First-principles data

crystal & symmetry & case & theory & remark & result \\
\hline
W & Im-3m, cubic & free-standing [111] NW (diameter 0.94 nm), periodic cell containing 12 atoms & PBEsol on rescaled r2SCAN geometries & not checked against measurements & excess energy with respect to bulk at 0 K 1.632 eV/atom; surface excess energy based on nominal area at 0 K 3.90 J m-2 \\
gaseous Ru(NMe2)3⁻ & - & singlet, anion of: tris(dimethylamido)ruthenium & ωB97X-D3(BJ) & - & Ru–N distance (center to ligand) 1.893 Å; N–Ru–N angle 120 deg \\
F2 on the bare TiN(100) surface & - & coverage 0.86 per nm², reacted: split into 2 × F (on Ti), 1 F-F bond opened & r2SCAN+rVV10 & - & summed Bader charge over the original adsorbate atoms -1.35 e; adsorbate-induced work function change 1.04 eV \\
lanthanum-doped wurtzite Al0.67Sc0.33N (8.33% of cation sites) & - & (0001)-oriented film at -2% biaxial strain, single Al28Sc16La4N48 special quasirandom structure & r2SCAN+rVV10 & not checked against measurements & a lattice parameter 3.263 Å; c-axis lattice constant 5.209 Å \\
amorphous In-Ga-Zn oxide (In:Ga:Zn = 2:3:1) & - & In atom (bonded to 6 O; 3.67 Å from the defect) at interstitial H (charge -1; as a hydroxyl; nearest metals Ga at 2.5 Å, In at 2.5 Å, Ga at 2.6 Å, Ga at 3.0 Å and Ga at 3.0 Å) & HSE06 on r2SCAN geometries & such values missed their lab check, which had only other elements; a learned potential made the glass; it may ionize in a larger cell; metals trap two of the electrons, and in HSE06 such forms are almost never as stable as charge +1 & QCC C_Q for In-115 325 MHz \\
BAs & F-43m & in shear on (111) along [11-2], other stresses relaxed & DFT-PBEsol & not checked against measurements; another distortion may set in much earlier & engineering shear strain at peak shear stress 49 % \\
molecular O2 interstitial defect in amorphous InZnO (In/Zn = 5/1) & - & void-adjacent site where it sits as triplet O2 in charge state 0, neither O bonded to a metal, E_F at the CBM, relative to O2 gas & DFT-r2SCAN & a learned potential made the glass; not checked against measurements, and a related check on crystals missed; without dispersion; one site in one model; includes a lasting rearrangement of the glass & E_f (q = -1) 0.47 eV \\
amorphous oxide with a metal composition of In:Ga:Zn = 2:1:1 & - & O atom (neighbours In at 2.05 Å (which has 5 O), In at 2.10 Å (5 O), In at 2.12 Å (4 O); 2.32 Å from the defect) at an O vacancy (charge +1; the missing O was bonded to 3 In; nearest metals In at 1.8 Å, In at 2.1 Å, In at 2.3 Å, In at 3.1 Å and Ga at 3.3 Å) & DFT-r2SCAN & not checked against measurements; a learned potential made the glass; it may ionize in a larger cell; this form is never the stable one in HSE06 & isotropic component of the ¹⁷O hyperfine tensor -88.0 MHz; smallest-magnitude principal value of the ¹⁷O hyperfine tensor -81.0 MHz; principal ¹⁷O hyperfine coupling constant of intermediate magnitude -82.0 MHz; principal ¹⁷O hyperfine coupling constant of largest magnitude -100 MHz \\
HfN & Fm-3m, cubic & H bound to the Hf vacancy, nearest neighbors of H: 1 N & DFT-r2SCAN & not checked against measurements & ZPE-uncorrected E_bind(H_i–vacancy) with attraction taken as positive 0.23 eV; vacancy trapping energy of interstitial hydrogen with zero-point correction (positive when trapping is favorable) 0.22 eV \\
reaction AsH2I(g) → AsHI(g) + H(g) & - & - & B2GP-PLYP-D3(BJ)//ωB97X-D3(BJ) & not checked against measurements & bond dissociation energy (BDE) at 0 K 2.83 eV \\
H_i in a-In-Ga-Zn-O (In:Ga:Zn = 4:2:3) & - & H bound to a pair of In atoms at distances of 1.75 and 2.09 Å, q = -1, no O closer to H than the one at 2.41 Å & DFT-r2SCAN & a learned potential made the glass; this method's wavenumbers just missed their lab check & ω_max of H (harmonic) 1656 1/cm; Bader charge of H -0.37 e \\
gas-phase reaction Si(OCH3)3(CH2CH2CH3) + Si(OH)(NH2)3 → Si(NH2)3(OSi(OCH3)2(CH2CH2CH3)) + CH3OH & - & second reactant: a molecular model of a silanol on nitride; surface modeled: silicon nitride & ωB97M-V//ωB97X-D3(BJ) & - & Eckart transmission coefficient for the highest-energy transition state at 100 °C 1.6; Eckart transmission coefficient for the highest-energy transition state at 200 °C 1.3; Eckart transmission coefficient for the highest-energy transition state at 300 °C 1.2; Eckart transmission coefficient for the highest-energy transition state at 400 °C 1.1 \\
wurtzite AlN & P63mc & Be on Al's site next to a vacancy of Al, net spin 2 μB at charge +2 and 1 μB at charge +1 & DFT-HSE06 & the same atoms are lower as another defect; from an extrapolated curve; such barriers missed their lab check, and real ones can be far lower & classical hole trapping barrier from configuration-coordinate potential energy curves, defect charge +1 before capture 0.00 eV \\
SiH2I2(ads) → SiHI2(ads) + H(ads) on the Mo(110) surface & - & - & rev-vdW-DF2 & this method missed its lab check; it probably has a faster way to split; only an estimate, as no saddle converged; a reactant or product has no intact minimum & transition-state energy relative to the gas-phase reactant -0.86 eV \\
reaction Ga(O2CH)3(g) → Ga(O2CH)2(g) + O2CH(g) & - & - & r2SCAN-D4//ωB97X-D3(BJ) & not checked against measurements & bond dissociation energy (BDE) at 0 K 4.28 eV \\
bare ruthenium(0001) & - & reaction Hf(NMe2)4 → C8H23HfN4* + H* (by C-H scission; Hf(NMe2)4 = tetrakis(dimethylamido)hafnium) at a full inhibitor layer of (dimethylamino)trimethylsilane (bound by SiMe3(NMe2) → SiC5H14N* + ½ H2; 1.9 per nm²), less one molecule per cell,, 1.57 nm² periodic slab model & optB88-vdW//r2SCAN+rVV10 & not checked against measurements; an unconfirmed saddle; the inhibitors move aside, over an unknown barrier & energy of the transition state with respect to the separated reactants -1.88 eV; change in transition-state energy on inhibition, inhibited minus uninhibited, most favourable site on each surface 0.85 eV \\
interstitial H near the interface of SiO2 with the polar 4H-SiC faces, (0001) and (000-1) & - & 1.6 Å into the amorphous SiO2 from interface 1, the Si face, (0001), of 4H-SiC against SiO2, bonded to 1 O at charge +1, bonded to 1 Si at charge -1 & TASK & one site in one model; the H stays a proton, with its electrons on the stack's own atoms; its depth differs with its charge; the same calculation in HSE06 missed its lab check & effective correlation energy U_eff at charge state 0 -2.05 eV \\
(001)-oriented SrTiO3/CaHfO3 perovskite superlattice & - & 1 and 1 cation planes in turn, stress-free, space group Pc, pseudocubic axes a ≤ b & DFT (LDA) & not checked against measurements; the cell is polar, so this may be a frozen ferroelectric's response; omits the quantum motion that keeps real SrTiO3 non-polar & polarization P from ionic displacements and formal charges 17.7 μC/cm2 \\
Ta2N & P-31m, trigonal & O bound to the N vacancy, the lowest of the inequivalent N sites, O next to 6 Ta, including the vacancy's formation, O taken from H2O with release of H2, removed N referred to the pure element & PBEsol on rescaled r2SCAN geometries & not checked against measurements & heat of solution without zero-point correction 2.47 eV; solution energy including r2SCAN zero-point energy 2.25 eV \\
two-atom system of uncharged Co and Ag in free space & - & zero of energy at infinitely separated atoms, lowest electronic state obtained & scalar-relativistic MP2 & not checked against measurements & interaction energy at a separation of 1.5 Å 13.70 eV; interaction energy at a separation of 1.6 Å 8.200 eV; interaction energy at a separation of 1.8 Å 1.987 eV; interaction energy at a separation of 2 Å -0.575 eV; interaction energy at a separation of 2.2 Å -1.513 eV \\
180° domain wall on the (10-10) plane in wurtzite Al0.917Mg0.056Ta0.028N & - & IDB* boundary (zigzag), random-alloy model with 216 sites, one configuration only & LDA on r2SCAN+rVV10 geometries & not checked against measurements & σ_DW 244 mJ/m²; average barrier to domain-wall displacement by one step with the wall constrained to stay planar 508 mJ/m² \\
O2 on the chlorinated rutile TiO2(110) surface carrying 2.6 terminal and 2.6 bridging Cl atoms per nm² & - & molecularly adsorbed at 0.87 per nm² & r2SCAN+rVV10 & - & minimum O-Ti distance between adsorbate O and surface Ti 2.76 Å; maximum adsorption-induced O–O bond length change -0.001 Å \\
Si dangling bond back-bonded to three C atoms near the Al2O3/4H-SiC(0001) interface & - & 0.8 Å into the 4H-SiC from interface 1, the Si face, (0001), of 4H-SiC against Al2O3, total charge 0, reaction: Si• + HF → Si-F + H & RPBE & one path at one site in one model; not checked against measurements & IS energy referenced to the separated reactants, neutral dangling bond and gas-phase HF 0.30 eV; energy of the reaction-path end point relative to the neutral dangling bond and HF at infinite separation 0.36 eV; reaction energy from isolated reactants to isolated products -0.25 eV \\
methylated amorphous SiO2 as a model for SiOCH, with 2.8 Si–CH3 nm⁻² and 1.4 OH nm⁻² & - & bis(cyclopentadienyl)cobalt adsorbed on a full inhibitor layer of (dimethylamino)trimethylsilane (bound by SiMe3(NMe2) + H* → SiC3H9* + C2H7N; 0.7 per nm²), at a gas pressure of 10 Pa, in a 1.45 nm² simulation cell & transition-state theory on rev-vdW-DF2//r2SCAN+rVV10 & not checked against measurements; one patch of a glass that a learned potential made; the slab may have a lower form; with estimated vibrations & log10 of the equilibrium site occupancy (fraction of sites) by the intact molecule at 250 °C, neglecting reactions -7.7 \\